DFT results

compound & space group & system & theory & remark & mean in-plane stress σ$_{∥}$ (positive = tensile) [GPa] \\
\hline
NaPO$_{3}$ & R$\bar{3}$c, No. 167 & -3% isotropic strain within the (0001) plane & r²SCAN & - & -2.976 \\
Sn$_{2}$Ag$_{3}$Au$_{3}$ & Amm2, No. 38 & -1.2% isotropic strain within the (001) plane & LDA & - & -1.160 \\
HfO$_{2}$ & P4$_{2}$/nmc, No. 137 & -3% isotropic strain within the (001) plane & GGA-PBEsol & - & -20.30 \\
BaCaTi$_2$O$_6$ & #123 & +3% equibiaxial strain in (001), other strain components zero & GGA-PBEsol & - & 11.20 \\
Hf2NiCu & Amm2 & +0.8% biaxial strain in the (010) plane & GGA-PBEsol & doubtful & 1.590 \\
Mg$_{2}$NaKAs$_{2}$ & P4mm, No. 99 & +3% isotropic strain within the (100) plane & GGA-PBEsol & - & 1.841 \\
PbSrBa$_{2}$O & P4/mmm, No. 123 & (001)-plane biaxial strain: +3.6%, cell clamped out of plane & GGA-PBE & - & 2.345 \\
Hf$_{2}$PbSrO$_{6}$ & Pmm2, No. 25 & (001)-plane biaxial strain: +3%, cell clamped out of plane & GGA-PBE & - & 9.101 \\
Ti$_{2}$FeS$_{4}$ & C2/m, No. 12 & (001)-plane biaxial strain: +3%, cell clamped out of plane & GGA-PBEsol & - & 7.671 \\
beta-tridymite SiO$_{2}$ & - & -1.6% isotropic strain within the (10$\bar{1}$0) plane & r²SCAN & - & -3.926 \\
VTaO$_{5}$ & Pnma, No. 62 & -3.6% isotropic strain within the (001) plane & r²SCAN & - & -6.304 \\
ordered Zr$_{0.5}$Ti$_{0.5}$O$_{2}$ & C2/m, No. 12 & (001)-plane biaxial strain: -1.5%, cell clamped out of plane & GGA-PBE & - & -6.216 \\